DFT results

Compound; Case; Theory; Theoretical band gap [eV]
Pd₂Te (palladium telluride); slab cut parallel to the (001) plane, ≈12 Å thick, Pd → Ag substitution at the outermost Pd sites; DFT-r2SCAN; 0.00